Simulation summary

r²SCAN-D4//ωB97X-D3(BJ) predicts that the gas-phase DI channel e⁻ + CHF2CF2 → 2e⁻ + C2HF3⁺ + F (parent molecule: 1,1,2,2-tetrafluoroethyl radical) (remark: not checked against measurements) has a thermochemical threshold energy at 0 K of 12.40 eV.

r²SCAN+rVV10 predicts that an MFM capacitor at V = 0 (film: Pca21 Hf0.5Zr0.5O2 (111), both electrodes: Ru (0001)) (6 cation planes thick, ordered alloy, hcp Ru strained to fit the film, abrupt single-domain model, polarization counted from cubic fluorite, polarized from bottom to top, with one added H atom just above cation plane 5 from the bottom (by its place in the cubic fluorite), one per 45 Å², neutral cell, planes counted from the interface that the polarization points away from) (remark: not checked against measurements) has a mean cation Bader charge in cation plane 1 of 2.57 e, a mean cation Bader charge in cation plane 2 of 2.67 e, a mean cation Bader charge in cation plane 3 of 2.67 e, a mean cation Bader charge in cation plane 4 of 2.67 e, a mean cation Bader charge in cation plane 5 of 2.67 e and a mean cation Bader charge in cation plane 6 of 2.46 e.